* amorphous indium gallium zinc oxide with an atomic ratio of In:Ga:Zn = 2:1:2, In atom (with a share of the trapped electrons; neighbours O at 2.10, 2.15, 2.32 and 2.49 Å; nearest metal Zn at 2.54 Å; 1.97 Å from the defect) at an O vacancy with one H 2.2 Å away (charge -1; as H on metal; the missing O was bonded to 2 In and 1 Zn; the metals nearest to the vacant site are Zn at 1.7 Å, In at 2.0 Å, In at 2.4 Å, Zn at 2.9 Å and Ga at 3.5 Å): DFT-r2SCAN (remark: not checked against measurements; a learned potential made the glass; metals trap two of the electrons, and in HSE06 such forms are almost never as stable as charge +1; without the cell's charged background, about 0.2 eV higher per unit of positive charge; with the core hole its sign may differ) initial-state contribution to the In 1s binding energy shift from the average over In atoms in the defect-free film -0.05 eV, In 1s BE shift (initial state only, same atom, defective minus pristine) 0.52 eV
* a-InGaZnO₄ cooled at a rate of 270 × 10¹² K/s, In atom (bonded to 6 O; 2.98 Å from the defect) at interstitial H (charge +1; as a hydroxyl; nearest metals Zn at 2.3 Å, Zn at 2.5 Å, Ga at 2.7 Å, Ga at 3.0 Å and In at 3.0 Å): DFT-r2SCAN (remark: not checked against measurements; a learned potential made the glass; without the cell's charged background, about 0.2 eV higher per unit of positive charge; with the core hole its sign may differ) initial-state contribution to the In 1s binding energy shift from the average over In atoms in the defect-free film -0.06 eV, In 1s BE shift (initial state only, same atom, defective minus pristine) -0.01 eV
* amorphous indium gallium zinc oxide with an atomic ratio of In:Ga:Zn = 2:1:3, In atom (neighbours O at 2.11, 2.14, 2.18, 2.18, 2.43 and 2.58 Å; nearest metal Zn at 3.20 Å; 2.19 Å from the defect) at an O vacancy (charge +2; the missing O was bonded to 3 In and 1 Zn; nearest metals In at 2.2 Å, Zn at 2.4 Å, In at 2.4 Å, In at 2.5 Å and Zn at 2.8 Å): DFT-r2SCAN (remark: not checked against measurements; a learned potential made the glass; without the cell's charged background, about 0.2 eV higher per unit of positive charge; with the core hole its sign may differ) initial-state contribution to the In 1s binding energy shift from the average over In atoms in the defect-free film 0.65 eV, In 1s BE shift (initial state only, same atom, defective minus pristine) 0.41 eV
* amorphous indium gallium zinc oxide with an atomic ratio of In:Ga:Zn = 1:1:4, In atom (bonded to 5 O; to 6 O without the defect; 3.86 Å from the defect) at an O vacancy holding one H (charge -1; as H on metal; the missing O was bonded to 1 In and 2 Zn; nearest metals Zn at 1.6 Å, Zn at 1.8 Å, In at 1.8 Å, Zn at 2.8 Å and In at 2.9 Å): DFT-r2SCAN (remark: not checked against measurements; a learned potential made the glass; metals trap two of the electrons, and in HSE06 such forms are almost never as stable as charge +1; without the cell's charged background, about 0.2 eV higher per unit of positive charge; with the core hole its sign may differ) initial-state contribution to the In 1s binding energy shift from the average over In atoms in the defect-free film 0.04 eV, In 1s BE shift (initial state only, same atom, defective minus pristine) -0.02 eV
* amorphous In-Ga oxide (In:Ga = 1:2), In atom (bonded to 6 O; 3.87 Å from the defect) at an O vacancy (charge +2; the missing O was bonded to 3 In and 1 Ga; nearest metals Ga at 2.3 Å, In at 2.3 Å, In at 2.4 Å, In at 2.7 Å and Ga at 2.9 Å): DFT-r2SCAN (remark: not checked against measurements; a learned potential made the glass; without the cell's charged background, about 0.2 eV higher per unit of positive charge; with the core hole its sign may differ) initial-state contribution to the In 1s binding energy shift from the average over In atoms in the defect-free film 0.33 eV, In 1s BE shift (initial state only, same atom, defective minus pristine) 0.14 eV
* amorphous indium gallium zinc oxide with an atomic ratio of In:Ga:Zn = 2:3:1, In atom (with a share of the trapped electrons; neighbours O at 2.12, 2.19, 2.24 and 2.45 Å; nearest metal Zn at 2.67 Å; 4.18 Å from the defect) at interstitial H (charge -1; as a hydroxyl; nearest metals Ga at 2.3 Å, In at 2.8 Å, In at 2.8 Å, In at 2.9 Å and Ga at 2.9 Å): DFT-r2SCAN (remark: not checked against measurements; a learned potential made the glass; metals trap two of the electrons, and in HSE06 such forms are almost never as stable as charge +1; includes a lasting rearrangement of the glass; without the cell's charged background, about 0.2 eV higher per unit of positive charge; with the core hole its sign may differ) initial-state contribution to the In 1s binding energy shift from the average over In atoms in the defect-free film 0.51 eV, In 1s BE shift (initial state only, same atom, defective minus pristine) 0.21 eV
* amorphous In-Ga-Zn oxide (In:Ga:Zn = 1:3:2), In atom (with a share of the trapped electrons; neighbours O at 2.15, 2.16 and 2.35 Å; nearest metal Ga at 2.74 Å; 1.79 Å from the defect) at an O vacancy (charge 0; the missing O was bonded to 1 In and 2 Ga; nearest metals Ga at 1.8 Å, In at 1.8 Å, Ga at 2.8 Å, Ga at 3.3 Å and Zn at 3.3 Å): DFT-r2SCAN (remark: not checked against measurements; a learned potential made the glass; with the core hole its sign may differ) initial-state contribution to the In 1s binding energy shift from the average over In atoms in the defect-free film 0.27 eV, In 1s BE shift (initial state only, same atom, defective minus pristine) -0.17 eV
* amorphous ternary oxide containing indium and zinc in a mole ratio of 1 to 2, In atom (bonded to 5 O; to 6 O without the defect; 2.62 Å from the defect) at an O vacancy with two H 4.1 and 4.2 Å away (charge 0; as two H on metals; the missing O was bonded to 4 In; the metals nearest to the vacant site are In at 2.3 Å, In at 2.6 Å, In at 2.6 Å, In at 2.8 Å and Zn at 3.0 Å): DFT-r2SCAN (remark: not checked against measurements; a learned potential made the glass; with the core hole its sign may differ) initial-state contribution to the In 1s binding energy shift from the average over In atoms in the defect-free film -0.26 eV, In 1s BE shift (initial state only, same atom, defective minus pristine) 0.04 eV